With PET-MAD corrected by r2SCAN, by classical dynamics at 300 K, we obtain for HfZrN2 (R-3m) (temperature: 1600) a coefficient of linear thermal expansion (CLTE) at room temperature from MD simulations using a DFT-corrected machine-learning potential of 8.3 ×10⁻⁶ K⁻¹.